bcc-W asymmetric 52.2° Σ75 (3 -4 0)/(2 -11 10) grain boundary with O impurities, lowest configuration found in the search, areal density 2.66 solute atoms/nm² / RPBE (remark: not checked against measurements; the solute changed the boundary's structure; a lower structure may exist) / mean solute segregation energy relative to the most stable bulk W site (negative for binding) -3.23 eV